Calculated properties

We ran r2SCAN+rVV10//rev-vdW-DF2 on MoOBr* dissociation to MoO* + Br* at the (111) surface of molybdenum (remark: the same calculation in rev-vdW-DF2 missed its lab check) and found that its activation energy (E_a) relative to the adsorbed reactant state is 0.38 eV.
We ran r2SCAN (VASP) on Cd_Ru at the (111) intrinsic stacking fault in Ru [#225] (remark: not checked against measurements; the reference site may not be converged) and found that its segregation energy at the site closest to the fault plane (negative = bound) is 0.738 eV and its ΔE_seg (most favorable site near the fault, negative = segregation favored) is -0.099 eV.
We ran transition-state theory on r2SCAN+rVV10 on the reaction O-[C3H9Si]* + RuCp2 → O-Ru(C5H5)* + [C3H9Si]C5H5 (RuCp2 = bis(cyclopentadienyl)ruthenium) at a full inhibitor layer of (dimethylamino)trimethylsilane (bound by SiMe3(NMe2) + H* → SiC3H9* + C2H7N; 2.8 per nm²) on OH-terminated amorphous SiO2 (4.1 OH nm⁻²) (supercell area 1.45 nm², p_gas = 10 Pa) (remark: not checked against measurements; a higher saddle may lie on the way; one patch of a glass that a learned potential made; the slab has a lower form; with estimated vibrations) and found that its log10 A (s⁻¹), reaction from the adsorbed state, 250 °C is 11.6 and its base-10 logarithm of the unimolecular rate constant from the adsorbed state in s⁻¹ at 250 °C is -27.1.
We ran scalar-relativistic LDA on a neutral Cd atom interacting with a neutral In atom in vacuum (lowest-energy electronic solution found, head-on encounter, energy as E_CM) (remark: not checked against measurements) and found that its distance of closest approach at 1000 eV is 0.716 angstrom and its distance of closest approach at 3000 eV is 0.518 angstrom.